Simulation summary

ScYSi2O7 [C2] by PBE → mean bond length between the Y site and its 6 nearest neighbours 2.293 Å
yttrium indium nitride YInN2 [Cm] by PBEsol → mean bond length between the Y site and its 6 nearest neighbours 2.385 Å
scandium yttrium nitride Sc5Y2N7 [C2/m] by PBEsol → mean bond length between the Y site and its 6 nearest neighbours 2.346 Å
scandium yttrium aluminum nitride Sc2YAl3N6 [C2/m] by PBE → mean bond length between the Y site and its 6 nearest neighbours 2.274 Å